Simulation summary

Crystal & Space group & Case & Functional & Remark & Result \\
\hline
gas-phase reaction SiMeCl3 + H2O → SiCl3(OH) + CH4 & - & - & r²SCAN-D4//PBE0-D3(BJ) & - & enthalpy change of the reaction at 298 K -93.5 kJ/mol \\
bare α-Al2O3(0001) & - & ligand transfer O* + Hhfac → O-H* + hfac*, which hands hfac to a top Al atom (originally bonded to 3 O), 1.37 nm² cell & rev-vdW-DF2//r²SCAN+rVV10 & not checked against measurements & ΔE$_{rxn}$ (separated reactants → product) -1.94 eV; reaction energy (from the separated reactants to the product, in the surface's lowest form found) -2.71 eV \\
the reaction Al(CH3)2ClI* + ScI2* → Al(CH3)ClI* + Sc(CH3)I2* on Al/Sc-terminated Al3Sc(111) & - & - & harmonic transition-state theory on rev-vdW-DF2 & this method missed its lab check on barriers; close to its periodic image, so may depend on the cell's size; the barrier may be too low, as DFT didn't follow the whole path; only an estimate, as no saddle converged & log10 of the reverse rate constant in s⁻¹ at 300 °C, per site at unit coverages -1.4 \\
amorphous oxide with a metal composition of In:Ga:Zn = 4:2:3 & - & Ga atom (bonded to 5 O; 3.35 Å from the defect) at an O vacancy holding two H (charge +2; as one H on metal and a hydroxyl; the missing O was bonded to 2 In and 2 Ga; nearest metals Ga at 1.8 Å, Ga at 2.2 Å, In at 2.4 Å, In at 2.5 Å and Zn at 3.5 Å) & DFT-r2SCAN & not checked against measurements; a learned potential made the glass; without the cell's charged background, about 0.2 eV higher per unit of positive charge; with the core hole its sign may differ & ΔE$_B$(Ga 1s, initial state) with respect to the pristine-film Ga average 0.09 eV; Ga 1s binding energy shift in the initial-state approximation, relative to the same atom without the defect 0.09 eV \\
SiO$_2$ on (001)-oriented Si with 1.5% compressive biaxial strain applied & - & O atom (bonded to 2 Si at 1.63 to 1.69 Å with an angle of 117°; 3.3 Å from the defect's centre; 0.5 Å into the Si from the interface) at a Si dangling bond (backed by three Si, a model of the Pb1 centre) (charge 0; spin moment 1 μB; 1.0 Å into the Si from the interface) in a stack & PBEsol ΔSCF on HSE06 geometries & atoms' shifts narrowly missed their lab check; one small model of the interface; the mean of any spin-split line; includes this model's interface dipole & O 1s XPS peak shift toward higher binding energy from the average position inside the amorphous SiO$_2$ before the defect is introduced -1.63 eV \\
Si$_2$N$_2$O with an amorphous structure & - & reaction Si-O + HBr → Si-Br + H-O of one molecule with one Si-O bond, one typical bond, r = 1.6 Å, θ(Si–O–Si) = 145°, nearest neighbors of attacked Si: 3 O and 1 N, of leaving O: 2 Si & transition-state theory on r²SCAN+rVV10 & not checked against measurements; a learned potential made the glass; other bonds change too; the attacked bond doesn't fully break; no tunnelling or back reaction & lg A at 25 °C (prefactor A in s⁻¹, incl. ZPVE contribution) 11.8; log₁₀ of the elementary-step rate constant in s⁻¹ once the molecule has reached the bond, at 400 °C 5.1; lg r at 400 °C (reaction frequency r per bond in s⁻¹, gas uptake equilibrated at 1 bar) -25.4; lg A at 400 °C (prefactor A in s⁻¹, incl. ZPVE contribution) 12.6; log₁₀ of the elementary-step rate constant in s⁻¹ once the molecule has reached the bond, at 900 °C 8.5; lg r at 900 °C (reaction frequency r per bond in s⁻¹, gas uptake equilibrated at 1 bar) -12.5 \\
Al$_3$Ir & P6$_3$/mmc & complex of one Ir atom on an Al site and one Al vacancy & RPBE + transition-state theory with r²SCAN vibrations & the same calculation in r2SCAN missed its lab check on diffusion in compounds; a lower path may exist; a lower form of the defect may exist; the crystal distorts easily, so it may depend on the cell & log10(D$_{defect}$,c / cm² s⁻¹) at 300 °C -20.4 \\
non-crystalline Ga-Zn oxide of metal composition Ga:Zn = 1:1 & - & O atom (bonded to 1 Ga and 3 Zn; 2.97 Å from the defect) at an O vacancy holding one H (charge +1; as H on metal; the missing O was bonded to 1 Ga and 3 Zn; nearest metals Zn at 1.7 Å, Zn at 1.8 Å, Zn at 2.6 Å, Ga at 3.2 Å and Ga at 3.2 Å) & DFT-r2SCAN & such values missed their lab check; a learned potential made the glass; includes a lasting rearrangement of the glass & oxygen-17 quadrupolar coupling C_Q 1.70 MHz; quadrupolar asymmetry parameter η$_Q$ 0.42 \\
Ni adatom on a MnP-type NiSi(010) surface terminated by both Ni and Si atoms & - & bulk-terminated surface & DFT-r2SCAN & not checked against measurements; its lowest form is Si vacancy plus Si on Ni's site plus 2 × Ni adatom; this ideal face wouldn't be stable in equilibrium & harmonic TST attempt frequency for the [100] hop 1.9 THz; magnitude of the imaginary mode frequency at the saddle point for the hop along [100] 2.5 THz \\
gas-phase dissociative electron attachment e⁻ + guan → (CH3)2CHNCNCH(CH3)2⁻ + NMe2 & - & parent molecule: the neutral radical of the N,N'-diisopropyl-2-dimethylamidoguanidinato ligand & r²SCAN-D4//ωB97X-D3(BJ) & not checked against measurements & thermochemical threshold E$_{th}$(0 K) 0.95 eV \\
ZrO$_2$:(Lu,Ta) in the polar Pca2₁ phase, on 6.25% and 6.25% of cation sites respectively & - & 0 GPa, Zr$_{28}$Lu$_2$Ta$_2$O$_{64}$ quasirandom supercell, single configuration & DFT-r2SCAN & not checked against measurements & bulk modulus (Voigt–Reuss–Hill average) 202 GPa; shear modulus (Voigt–Reuss–Hill average) 105 GPa \\
H-covered Si(100)-(2×1) at 1 ML (one H per dimer atom) & - & reaction Si-H* + MgCp2 → Si-Mg(C5H5)* + CpH (ligand exchange on a hydrogen-ended surface), surface cell area 1.18 nm² & rev-vdW-DF2//r²SCAN+rVV10 & not checked against measurements & activation barrier from the adsorbed state 1.24 eV; saddle-point energy relative to the separated reactants 0.77 eV; ΔE‡_rev (adsorbed products) 0.59 eV; ΔE‡_overall, largest rise from any state to a subsequent one, desorption step included 1.24 eV \\
the reaction HCN* → CH* + N* on Ru(0001) precovered with 5.9 N per nm² & - & 1.02 nm² cell & optB88-vdW//rev-vdW-DF2 & not checked against measurements & energy of reaction with all species adsorbed separately -0.29 eV \\
non-crystalline In-Ga oxide of metal composition In:Ga = 3:1 & - & O atom (bonded to 3 In; 3.08 Å from the defect) at an O vacancy (charge +2; the missing O was bonded to 1 In and 2 Ga; nearest metals Ga at 2.0 Å, Ga at 2.1 Å, In at 2.2 Å, Ga at 3.2 Å and In at 3.2 Å) & HSE06 on r²SCAN geometries & such values missed their lab check; a learned potential made the glass & oxygen-17 quadrupolar coupling C_Q 4.11 MHz \\
asymmetric 26.5° grain boundary (7 -12 4)/(-13 -6 2) (Σ19) in bcc Mo & - & - & PBEsol + Landauer transport & the same calculation in r2SCAN missed its lab check & RA product 0.889 fΩ m²; electron reflection coefficient R (mean), (7 -12 4) side incidence 52.3 %; electron reflection coefficient R (mean), (-13 -6 2) side incidence 52.9 %; Landauer conductance per unit area 0.5910 ×10¹⁵ S/m² \\
HfO$_2$:Al,Y (P21/c monoclinic), Al on 6.25% and Y on 6.25% of cation sites, compensating vacancies on 3.12% of O sites & - & 0 GPa, Hf$_{28}$Al$_2$Y$_2$O$_{62}$ quasirandom supercell, single configuration & DFT-r2SCAN & not checked against measurements; the polar phase is strongly distorted & total energy relative to the ferroelectric orthorhombic phase (Pca21) -49.8 meV per formula unit \\